First-principles data

compound & system & method & remark & result \\
\hline
amorphous SiO$_2$ with an OH coverage of 4.1 nm⁻² & etch step (*O)2Si(OH)2 + HF(g) → (*O)2SiF(OH) + H2O(g) (HF replacing OH, with a neighbouring group of the surface as the proton's relay), Si site, starting Si-O bonds (Å): 1.60, 1.63, 1.64, 1.64, cell 1.45 nm² & transition-state theory on ωB97M-V//r2SCAN+rVV10 & r2SCAN+rVV10 missed its lab check on barriers; one patch of a glass that a learned potential made; one site of one small amorphous model; the surface is metastable, as it has a lower form & log10 of the rate of crossing the barrier in s⁻¹ (from the gas at 1 Torr, per free site, 250 °C) -0.7; log10 of the rate of crossing the barrier in s⁻¹ (from the gas at 1 Torr, per free site, 600 °C) 0.2; log10 of the rate constant of crossing the barrier in s⁻¹ (from the adsorbed state, 25 °C) -3.8; log10 of the rate constant of crossing the barrier in s⁻¹ (from the adsorbed state, 250 °C) 2.6; log10 of the rate constant of crossing the barrier in s⁻¹ (from the adsorbed state, 600 °C) 6.0 \\
hydrogen-covered (111) surface of silicon & reaction SiCl4(g) + H* → SiCl3* + HCl(g) (exchange with a surface group; the two bonds swap partners) at a surface Si atom, cell area 1.15 nm² & transition-state theory on HSE06-D3(BJ)//r2SCAN+rVV10 & not checked against measurements & log10 of the rate of crossing the barrier in s⁻¹ (from the gas at 1 Torr, per free site, 400 °C) -14.2; log10 of the rate of crossing the barrier in s⁻¹ (from the gas at 1 Torr, per free site, 600 °C) -10.3; log10 of the rate of crossing the barrier in s⁻¹ (from the gas at 1 Torr, per free site, 800 °C) -7.8; log10 of the rate of crossing the barrier in s⁻¹ (from the gas at 1 Torr, per free site, 1000 °C) -6.0; log10 of the rate constant of crossing the barrier in s⁻¹ (from the adsorbed state, 400 °C) -6.3; log10 of the rate constant of crossing the barrier in s⁻¹ (from the adsorbed state, 600 °C) -1.8 \\